First-principles data

r²SCAN gives F on O's site in amorphous InGaZnO4 (cooled at 270 K/ps) (at an O site originally bonded to Zn at 1.89 Å, Zn at 1.95 Å, Zn at 2.10 Å, In at 2.17 Å, Fermi level at the conduction band minimum, against ½F2 and ½O2) (remark: a learned potential made the glass; not checked against measurements; one site in one model; includes a lasting rearrangement of the glass) a formation energy of the defect in the -1 charge state of -0.06 eV. DD-r2SCAN + one-dimensional multiphonon theory with HSE06 coupling predicts that Sr incorporated on the Hf sublattice in monoclinic HfO2 (spin magnetic moments of 2 and 1 μB in charge states +2 and +1, respectively, metastable in charge state +2) (remark: the host also self-traps holes; from an extrapolated curve; such values missed their lab check badly, and real capture can be far faster) has a direct non-radiative multiphonon capture cross-section for holes at 300 K, defect initially in charge state +1 of 4.2e-17 cm². PBEsol ΔSCF on r2SCAN+rVV10 geometries predicts that an F atom (in F5W; bonded to W, and to Mo of the surface; one of 4 alike) of the adsorbed product of the step WF6 → WF5* + F* on pristine molybdenum (110) substrate (0.89 nm⁻² coverage) (remark: not checked against measurements; the product may have lower forms) has a F 1s binding energy plus the adsorbate-free surface's work function minus the 1s binding energy of F bonded to W in gaseous WF6 of -3.85 eV. transition-state theory on PBE0-D3(BJ) predicts that the gas-phase reaction SnCl3(StBu) → SnCl3(SH) + Me2C=CH2 (remark: not checked against measurements) has a common logarithm of the unimolecular rate coefficient in the high-pressure limit (s⁻¹), 200 °C of -4.7, a common logarithm of the unimolecular rate coefficient in the high-pressure limit (s⁻¹), 300 °C of -1.4 and a common logarithm of the unimolecular rate coefficient in the high-pressure limit (s⁻¹), 400 °C of 0.9.